Computed values

monoclinic MoTa$_{3}$(100) surface (#11), t$_{film}$ = 10.6 Å; PBEsol; density of states within about 0.2 eV of the Fermi level: 1.028 states/eV per atom
ScHf2ZrN4 (P2/m), S substituting for N (next to 3 Hf, 1 Sc and 2 Zr), 1 in 16; LDA (remark: doubtful: it includes the strain energy of another functional's geometry); substitution energy: 3.1 eV
orthorhombic Al$_{8}$Ir$_{2}$V (#71), Ge replacing Al (next to 7 Al, 3 Ir and 1 V), 1 of 32 replaced; HSE06; density of states within about 0.4 eV of the Fermi level: 0.109 states/eV per atom
YPd4Sb2 (P42/mnm), neutral Sb vacancy, 28-atom cell; r2SCAN; mean outward shift of the defect site's first shell of neighbours: -0.102 Å; largest shift of a host atom: 1.468 Å
SrMg2Ag2Sn2 (R-3m), (10-10) surface, 5.4 Å film; LDA; work function: 3.0 eV
tetragonal FeIrO$_{4}$ (#109), neutral Fe vacancy defect, periodic cell with 24 atoms; r2SCAN; density of states within about 0.4 eV of the Fermi level: 0.399 states/eV per atom; spin polarisation near the Fermi level: -11.97 %; net spin moment of the cell: 1.428 μB; largest spin moment on one atom: 3.494 μB
tetragonal Au$_{2}$RhSc(100) surface (#119), t$_{film}$ = 4.0 Å; PBEsol+DMFT; largest lasting moment of a d shell in the paramagnet: 0.063 μB; largest instantaneous moment of a d shell: 1.125 μB; mass enhancement of the quasiparticles: 1.056
hexagonal ordered Sc$_{2}$CS$_{0.5}$Se$_{0.5}$ (#187); PBEsol; lowest optical phonon at the zone centre (negative if imaginary): 110.8 cm⁻¹